DFT results

SevenNet-l3i5 (machine-learned potential) predicts that Hg2SeTe (R3m, no. 160) has a lowest q = 0 optical phonon frequency ν_opt (minus sign if imaginary) of 19.81 cm⁻¹.